Simulation summary

InNbO4 (P2/c, monoclinic), S at the O position (next to 1 Nb), sublattice concentration 1/16
functional: HSE
lattice constant a: 4.956 Å
lattice constant b: 5.913 Å
lattice constant c: 5.175 Å
mean distance from the doped site to its nearest neighbour: 2.378 Å
change in volume per atom: 5.088 %

La2ZnTiO6 (P21/c, monoclinic), Sc at the La position, sublattice concentration 1/8
functional: HSE
lattice constant a: 5.500 Å
lattice constant b: 5.623 Å
lattice constant c: 9.581 Å
mean distance from the doped site to its 8 nearest neighbours: 2.422 Å
change in volume per atom: -1.517 %

Sc2SnS4 (P4/mmm), N substituting for S (next to 4 Sc and 2 Sn), 25% N
functional: r²SCAN
lattice constant a: 5.140 Å
lattice constant c: 5.205 Å
mean distance from the doped site to its 6 nearest neighbours: 2.600 Å
change in volume per atom: -8.026 %

Sb2Se3, S substituting for Se (site 1 of 2) in a sheet, 1 in 18
functional: GGA-PBEsol
lattice constant a: 4.125 Å
lattice constant b: 12.87 Å
height between the outermost atoms: 3.132 Å
mean distance from the doped site to its 2 nearest neighbours: 2.488 Å
change in area per atom: -0.295 %

Fe3Ni (Immm, orthorhombic)
functional: GGA-PBEsol
lattice constant a: 2.876 Å
lattice constant b: 3.933 Å
lattice constant c: 7.848 Å
density: 8.464 g/cm³
mean distance to the nearest neighbour: 2.419 Å
shortest distance between two atoms: 2.414 Å

InCuHfSe3 (Cmcm), Cd substituting for In, 1 in 6
functional: r²SCAN
lattice constant a: 3.820 Å
lattice constant b: 14.33 Å
lattice constant c: 10.10 Å
mean distance from the doped site to its 12 nearest neighbours: 3.454 Å
change in volume per atom: -1.260 %

orthorhombic PbZrO3, P at the O position (site 5 of 5), sublattice concentration 1/24
functional: HSE
lattice constant a: 6.062 Å
lattice constant b: 12.07 Å
lattice constant c: 8.232 Å
mean distance from the doped site to its 3 nearest neighbours: 2.697 Å
change in volume per atom: 4.897 %

TiAl2 (I41/amd), Ni substituting for Al (next to 8 Al and 4 Ti), 1 in 16
functional: r²SCAN
lattice constant a: 3.925 Å
lattice constant c: 24.07 Å
mean distance from the doped site to its 12 nearest neighbours: 2.756 Å
change in volume per atom: -1.663 %

ordered Ga0.375Al0.625P0.625As0.375 (Cm, monoclinic), Si at the Al position (site 2 of 5), 20% Si substitution
functional: r²SCAN
lattice constant a: 25.33 Å
lattice constant b: 3.951 Å
lattice constant c: 6.755 Å
mean distance from the doped site to its 4 nearest neighbours: 2.332 Å
change in volume per atom: -1.230 %

GeS2 (I-42d, tetragonal), Mg at the Ge position, sublattice concentration 1/10
functional: r²SCAN
lattice constant a: 5.565 Å
lattice constant c: 9.348 Å
mean distance from the doped site to its 4 nearest neighbours: 2.443 Å
change in volume per atom: -0.452 %

In2Se (P63/mmc, hexagonal)
functional: r²SCAN
lattice constant a: 4.145 Å
lattice constant c: 11.29 Å
density: 6.101 g/cm³
mean distance to the nearest neighbour: 2.976 Å
shortest distance between two atoms: 2.976 Å
experimental value: In2Se (phase not stated): density 6.17 g/cm³

Al4Ti3C6 (R-3m, rhombohedral), Zr at the Ti position (site 2 of 2), sublattice concentration 1/12
functional: r²SCAN
lattice constant a: 3.226 Å
lattice constant c: 47.26 Å
mean distance from the doped site to its 6 nearest neighbours: 2.301 Å
change in volume per atom: 1.150 %

Ti8C5 (R-3m, rhombohedral), Al at the Ti position (3-fold site), sublattice concentration 1/16
functional: r²SCAN
lattice constant a: 6.114 Å
lattice constant c: 14.80 Å
mean distance from the doped site to its 3 nearest neighbours: 2.147 Å
change in volume per atom: -0.578 %

Pd6Au5Al (Immm, orthorhombic)
functional: r²SCAN
lattice constant a: 4.329 Å
lattice constant b: 6.897 Å
lattice constant c: 12.80 Å

MgMnAu2 (P4/mmm, tetragonal), Ag at the Mg position, sublattice concentration 1/8
functional: GGA-PBEsol
lattice constant a: 3.190 Å
lattice constant c: 6.470 Å
mean distance from the doped site to its 8 nearest neighbours: 2.869 Å
change in volume per atom: -0.218 %

chalcopyrite-type CuPN2, Mo at the P position, 25% Mo substitution
functional: r²SCAN
lattice constant a: 4.473 Å
lattice constant c: 8.163 Å
mean distance from the doped site to its 4 nearest neighbours: 1.937 Å
change in volume per atom: 6.695 %

Mo3VS3Se5 (P3m1, trigonal), Te at the Se position (site 4 of 5), sublattice concentration 1/15
functional: r²SCAN+D3(BJ)
lattice constant a: 3.266 Å
lattice constant c: 25.44 Å
mean distance from the doped site to its 3 nearest neighbours: 2.691 Å
change in volume per atom: 1.201 %

RhPdCuIn (F-43m, cubic), Zn at the In position, 25% Zn substitution
functional: r²SCAN
lattice constant a: 6.142 Å
mean distance from the doped site to its 8 nearest neighbours: 2.592 Å
change in volume per atom: -2.757 %

C15 TaV2 (Fd-3m)
functional: r²SCAN
lattice constant a: 7.101 Å
density: 10.49 g/cm³
mean distance to the nearest neighbour: 2.655 Å
mean distance from V to its 6 nearest neighbours: 2.510 Å
experimental value: a = 7.16 Å (MgCu2 type, neutron diffraction)

Zr3SnO8 (P-43m), Ga substituting for Sn, 1 in 4
functional: r²SCAN
lattice constant a: 5.119 Å
mean distance from the doped site to its 4 nearest neighbours: 1.872 Å
change in volume per atom: -0.547 %

Ti3Zn3N (Fd-3m, cubic), Zr at the Ti position, sublattice concentration 1/12
functional: r²SCAN
lattice constant a: 11.46 Å
mean distance from the doped site to its 2 nearest neighbours: 2.223 Å
change in volume per atom: 1.740 %

Pb6SSe2Te3 (P3m1, trigonal), P at the Se position (site 2 of 2), sublattice concentration 1/8
functional: r²SCAN
lattice constant a: 4.450 Å
lattice constant c: 21.87 Å
mean distance from the doped site to its 6 nearest neighbours: 2.951 Å
change in volume per atom: -0.993 %

LiCaSb (Pnma, orthorhombic), Cd at the Li position, sublattice concentration 1/8
functional: r²SCAN
lattice constant a: 7.651 Å
lattice constant b: 4.627 Å
lattice constant c: 8.511 Å
mean distance from the doped site to its 4 nearest neighbours: 2.964 Å
change in volume per atom: 1.845 %

Np3Se4 (I-43d, cubic)
functional: GGA-PBEsol
lattice constant a: 8.545 Å
experimental value: a = 8.83 Å (Th3P4 type)

Ti3Cu4Al (Pmm2), Fe substituting for Cu (site 3 of 3), 1 in 16
functional: r²SCAN
lattice constant a: 3.035 Å
lattice constant b: 6.170 Å
lattice constant c: 5.912 Å
mean distance from the doped site to its 14 nearest neighbours: 2.767 Å
change in volume per atom: 0.135 %

ordered MoS0.25Se0.75Te (P1, triclinic)
functional: r²SCAN+rVV10
lattice constant a: 3.402 Å
lattice constant b: 5.880 Å
lattice constant c: 14.07 Å

MgZnO2 (Cm)
functional: r²SCAN
lattice constant a: 11.75 Å
lattice constant b: 3.264 Å
lattice constant c: 7.620 Å

Tl2CrFeF6 (I4/mmm, tetragonal)
functional: GGA-PBEsol
lattice constant a: 5.790 Å
lattice constant c: 8.879 Å

9R-BaRuO3 (R-3m), N substituting for O (site 1 of 2), 1 in 18
functional: r²SCAN
lattice constant a: 5.767 Å
lattice constant c: 21.58 Å
mean distance from the doped site to its 2 nearest neighbours: 1.786 Å
change in volume per atom: 0.259 %

Y4CTe2 (C2/m, monoclinic)
functional: r²SCAN
lattice constant a: 12.21 Å
lattice constant b: 3.914 Å
lattice constant c: 8.224 Å
density: 5.883 g/cm³
mean distance to the nearest neighbour: 2.661 Å
β of the conventional cell: 116.6 °

AgBiSF2 (Cmcm), Sb substituting for S, 1 in 6
functional: r²SCAN
lattice constant a: 3.867 Å
lattice constant b: 14.34 Å
lattice constant c: 7.283 Å
mean distance from the doped site to its 2 nearest neighbours: 2.608 Å
change in volume per atom: 2.426 %

Hf3Ru2Ni (P4/mmm, tetragonal)
functional: GGA-PBEsol
lattice constant a: 3.180 Å
lattice constant c: 9.613 Å
density: 13.60 g/cm³
mean distance to the nearest neighbour: 2.755 Å
mean distance from Hf to its 8 nearest neighbours: 2.761 Å